Computed values

We ran r2SCAN on an O atom (bonded to 2 Ga and 1 Zn; 3.10 Å from the defect) at interstitial H (charge -1; as a hydroxyl; nearest metals Zn at 2.4 Å, Zn at 2.6 Å, Ga at 2.7 Å, In at 2.7 Å and In at 3.0 Å) in amorphous In-Ga-Zn oxide (In:Ga:Zn = 3:2:1) (remark: such values missed their lab check; a learned potential made the glass; metals trap two of the electrons, and in HSE06 such forms are almost never as stable as charge +1; includes a lasting rearrangement of the glass) and found that its ¹⁷O C_Q is 5.59 MHz and its quadrupolar asymmetry parameter η_Q is 0.48.

We ran r2SCAN on an O atom (bonded to 1 In, 1 Ga and 1 Zn; 3.30 Å from the defect) at an O vacancy with one H 2.7 Å away (charge -1; as H on metal; the missing O was bonded to 2 In and 1 Zn; the metals nearest to the vacant site are Zn at 1.7 Å, In at 1.7 Å, In at 2.3 Å, Zn at 3.2 Å and In at 3.3 Å) in InGaZnO4 in a low-density amorphous state at 5.53 g/cm³ (remark: such values missed their lab check; a learned potential made the glass; metals trap two of the electrons, and in HSE06 such forms are almost never as stable as charge +1) and found that its ¹⁷O C_Q is 4.07 MHz and its quadrupolar asymmetry parameter η_Q is 0.75.